- tetragonal MgPd₅Se (P4/mmm, no. 123): r²SCAN D_calc 9.44 g/cm3, energy relative to the most stable decomposition products -13 meV per atom, cohesive energy per atom 3.97 eV/atom, Fermi-level density of states 0.35 per eV per atom
- monoclinic Hf₂SnGeTe₆ (Cm, no. 8): r²SCAN+rVV10 energy relative to the most stable decomposition products 25 meV per atom